Simulation summary

Crystal, Space group, System, Method, Remark, Result
Cu_Ru substitutional defect at the Σ7 (321)[-111] symmetric tilt GB in RuAl (CsCl type), -, "solute on the Ru site 2.1 Å away from the interface plane, boundary area of 1.00 nm² per solute atom", DFT (r2SCAN), not checked against measurements, "bulk-to-segregation-site energy difference for the solute, substitutional in bulk RuAl as reference (negative = exothermic segregation) -0.24 eV"
(101)-oriented alpha-cristobalite SiO2 with 4.9 Q3 Si-OH surface sites per nm², -, "band of the O-H stretch of weakly hydrogen-bonded OH bonded to Si (one mode per cell) at the reacting site before the step O-H* + Ru(EtCp)(dmpd) → O-Ru(EtCp)* + Hdmpd (dmpd = 2,4-dimethylpentadienyl), A_cell = 1.6 nm²", DFT (PBEsol), "not checked against measurements; rough, from few k-points", in-plane IR intensity per cell (x + y) 540 km/mol
Ru in place of one Cu atom 3.5 Å below the Al-terminated θ-CuAl2(001) surface, -, -, rev-vdW-DF2, -, Ru z-coordinate relative to the top atoms of the clean slab (positive towards vacuum) -3.41 Å; shift of Ru from its lattice site 0.06 Å; closest ruthenium–aluminum contact distance 2.53 Å; closest ruthenium–copper contact distance 2.55 Å; Bader charge of the ruthenium atom -3.51 e; maximum host-atom displacement 0.23 Å
ZrO2 in the tetragonal P42/nmc structure with Ta replacing 3.12% of the cations and N replacing 1.56% of the anions, -, "zero stress, one Zr31TaO63N special quasirandom structure (SQS)", r2SCAN+rVV10, -, crystal volume per cation-sublattice site 33.57 Å3
"Si(nPr)(OMe)3 adsorbed on Ru(0001), with a full layer of H in fcc hollows", -, "undissociated, 0.63 molecules/nm²", rev-vdW-DF2, not checked against measurements, adsorbate binding energy E_b (more negative = stronger binding) -0.68 eV
N adatom on clean amorphous InGaZnO4, -, areal density of adsorbates: 0.86 nm⁻², rev-vdW-DF2//r2SCAN+rVV10, "not checked against measurements; one small patch, and a learned potential made the glass; a bond of the surface opens", adsorbate binding energy E_b (more negative = stronger binding) -2.71 eV; binding energy relative to ½ N2 (negative = more stable than ½ N2) 2.44 eV
decomposition of adsorbed SiHBr2 to adsorbed SiHBr and adsorbed Br on the silicon-terminated (10-11) face of hexagonal MoSi2, -, -, rev-vdW-DF2, the surface itself rearranges; an earlier saddle may be higher, "r(Br···Si) of the scissile bond in the transition structure 2.68 Å; imaginary frequency of the transition state (magnitude, rigid slab) 27 cm⁻¹; net Bader charge of the adsorbate at the transition state -0.63 e; E_ZPE(TS) − E_ZPE(IS) 0.00 eV"
monoclinic HfO2, P21/c, "interstitial N, charge 0, spin 1/2, about C1 symmetry, nucleus: N with 1 O at 1.39 Å and 3 Hf at 2.19 to 2.77 Å, part of the defect and with the most spin", hybrid DFT (HSE06), -, a_iso(¹⁴N) 25.2 MHz; dipolar hyperfine coupling T of ¹⁴N (A∥ = A_iso + 2T) 38.2 MHz; ¹⁴N quadrupole coupling constant e²qQ/h -6.25 MHz; asymmetry parameter of the electric-field-gradient (EFG) tensor 0.66; N↑ − N↓ in the atom's Voronoi cell 0.711 electrons; spin-up minus spin-down s occupation in the atom's PAW sphere 0.018 electrons
amorphous indium gallium zinc oxide with an atomic ratio of In:Ga:Zn = 4:2:3, -, "O atom (bonded to 2 In, 1 Ga and 1 Zn; 3.35 Å from the defect) at interstitial H (charge -1; as H on metal; nearest metals Zn at 1.7 Å, Zn at 1.8 Å, In at 2.4 Å, In at 3.2 Å and Ga at 3.2 Å)", DFT (r2SCAN), "not checked against measurements; a learned potential made the glass; usually not the lowest form at this charge; includes a lasting rearrangement of the glass; without the cell's charged background, about 0.2 eV higher per unit of positive charge; with the core hole its sign may differ", initial-state chemical shift of the O 1s binding energy from its mean in the defect-free film 0.23 eV; defect-induced initial-state shift in the O 1s binding energy of the same atom 0.04 eV
rutile (titanium dioxide), -, Si(O), DD-RSH-CAM, this charge state isn't settled, "nearest-neighbour distance d_NN of Si (neighbour: O), charge +6 1.61 Å; silicon displacement from the lattice site in the +6 charge state 1.68 Å; nearest-neighbour distance d_NN of Si (neighbour: O), charge +3 1.67 Å; silicon displacement from the lattice site in the +3 charge state 1.63 Å"
4H-silicon carbide, P6_3mc, "W(Si), lattice site of multiplicity 2 and Wyckoff letter a, bonded to 4 C, bond lengths averaging 1.88 Å", hybrid DFT (HSE06), -, "nearest-neighbour distance d_NN of W (neighbour: C), charge +2 1.94 Å; tungsten displacement from the lattice site in the +2 charge state 0.05 Å; nearest-neighbour distance d_NN of W (neighbour: C), charge +1 1.98 Å; tungsten displacement from the lattice site in the +1 charge state 0.07 Å; nearest-neighbour distance d_NN of W (neighbour: C), charge 0 2.01 Å; tungsten displacement from the lattice site in the 0 charge state 0.13 Å"
H⁺ release from [Ru(NH2OH)2(H2O)4]³⁺ to form [Ru(NH2OH)2(OH)(H2O)3]²⁺ in aqueous solution, -, "ligand, in any protonation state: hydroxylamine", ωB97M-V/C-PCM//B3LYP-D4 with no outer waters and a literature proton hydration energy, the same calculation in ωB97M-V/SMD missed its lab check, acid ionization constant (pK_a) at 25 °C -11.6
silicon (Si), -, "N(i)-H(i) pair, charge 0, C1 symmetry, local vibrational mode: the highest of 4, mainly a stretch of N-H", DFT (r2SCAN), the structure may be metastable in r2SCAN, 1D anharmonic fundamental frequency along this mode 3188 cm⁻¹; anharmonic v = 0 → 2 transition wavenumber 6166 cm⁻¹; anharmonic v = 0 → 1 transition wavenumber on deuteration (H → D) 2368 cm⁻¹; anharmonic isotopic frequency ratio ν_H/ν_D 1.347; percentage change in wavenumber from harmonic to anharmonic -5.7 %
step with initial state cyclo[CH(O)CHCHCHCH]* and final state CHCHCHCHCHO* on Cu (111), -, -, harmonic transition-state theory on RPBE//rev-vdW-DF2, -, lg(k_fwd/s⁻¹) at 200 °C 5.5; lg(k_fwd/s⁻¹) at 300 °C 6.9; lg(k_fwd/s⁻¹) at 400 °C 7.8; common logarithm of the rate constant of the back reaction in s⁻¹ at 300 °C 6.7
Ge–Ge bond cleavage by water in the Ge cluster model Ge(GeH3)2(OH)-GeH3 in the aqueous phase, -, "extra explicit H2O: 3, medium: pure water, mechanism: direct with no adduct", ωB97M-V/SMD//B3LYP-D4, "this method missed its lab check; rough, as its top isn't a saddle; ωB97M-V's barriers for Ge and SiGe are far above those from measured etch rates", activation free energy at 25 °C (largest rise from the reactants or any earlier minimum) 142.4 kJ mol⁻¹; common logarithm of the transition-state theory (TST) rate per bond per second in pure water at 25 °C -12.2
brookite GeO2, -, "stress-free, space group Pbca", HSE06 on r2SCAN+rVV10 geometries, not checked against measurements; the brookite cell's phonons weren't tested, computed E_gap 4.2 eV
180° DW parallel to (11-20) in R3c LiNbO3, -, "Y domain wall, ε_xx = ε_yy = +2% with z along the polar axis", HSE06 on r2SCAN+rVV10 geometries, not checked against measurements, domain wall energy 180.5 mJ/m²; Peierls energy barrier for one-step translation of the whole domain wall 32.4 mJ/m²
monoclinic gallium(III) oxide, -, "Va(O)-N(O) pair, charge +2, spin 1/2, on the O site with 4 Ga at a mean 2.01 Å and the O site with 3 Ga at a mean 1.87 Å, about C1 symmetry, nucleus: O with 3 Ga at 1.82 to 1.99 Å, 2.57 Å from the atom with the most spin", r2SCAN on HSE06 geometries, -, ¹⁷O NQCC 4.05 MHz; N↑ − N↓ in the atom's Voronoi cell 0.068 electrons
amorphous indium gallium zinc oxide with an atomic ratio of In:Ga:Zn = 1:1:4, -, "In atom (bonded to 5 O; 3.75 Å from the defect) at an O vacancy holding one H (charge -1; as H on metal; the missing O was bonded to 4 Zn; nearest metals Zn at 1.5 Å, Zn at 1.7 Å, In at 2.1 Å, Zn at 2.7 Å and Zn at 3.3 Å)", LAK on r2SCAN geometries, "such values missed their lab check, which had only other elements; a learned potential made the glass; it may ionize in a larger cell; metals trap two of the electrons, and in HSE06 such forms are almost never as stable as charge +1", ¹¹⁵In quadrupole coupling C_Q (eQV_zz/h) 199 MHz
SiCl3I on Si-terminated HfSi(210) (b < c < a setting), -, -, detailed balance with unit sticking on optB88-vdW//rev-vdW-DF2, the same calculation in rev-vdW-DF2 missed its lab check on binding energies; an adsorbate has partly split, lg(k_des/s⁻¹) at T = 200 °C -6.6; lg(k_des/s⁻¹) at T = 300 °C -2.6; lg(k_des/s⁻¹) at T = 400 °C 0.2
decomposition of surface-bound MoCl5 to surface-bound MoCl4 and Cl on Mo(110) with 10.7 coadsorbed H atoms per nm², -, lateral cell area: 1.12 nm², rev-vdW-DF2, "this method missed its lab check on clean surfaces' barriers; the layer rearranges into a higher form than its reference, and a lower one may exist; an adsorbed state may be short-lived; it may split as it lands; a ligand has nearly left the adsorbed molecule; the saddle has no imaginary mode on a rigid slab", transition-state energy relative to the adsorbed reactant 0.03 eV
Al on Hf's site in a stack of amorphous HfO2 between Ti3AlC(001) electrodes, -, "2.9 Å from the electrode's outer plane at interface 1, at a site bonded to 1 Al + 5 O, 7.2×10¹³ per cm²", hybrid DFT (HSE06), one site in one model; run without spin, "electron transfer to the electrode from the defect (QTAIM/Bader), number of electrons -0.68; net Bader charge of the Al atom 2.56 e"
gaseous LaCp2(OEt), -, -, PBE0-D3(BJ), -, dipole moment 0.81 D; energy of the highest occupied molecular orbital -6.33 eV; computed HOMO–LUMO gap 5.08 eV; E_ZPE 618.7 kJ mol⁻¹; S°_298 544 J/(mol K); harmonic IR peak position of the most intense band 1173 cm⁻¹
amorphous indium gallium zinc oxide with an atomic ratio of In:Ga:Zn = 1:1:2, -, "Ga atom (bonded to 4 O; 3.60 Å from the defect) at interstitial H (charge -1; as H on metal; nearest metals Zn at 1.7 Å, In at 1.9 Å, Ga at 2.9 Å, Zn at 3.4 Å and Zn at 3.5 Å)", LAK on r2SCAN geometries, "such values missed their lab check; a learned potential made the glass; usually not the lowest form at this charge; the sign means little, as η is near 1", C_Q(⁷¹Ga) 10.1 MHz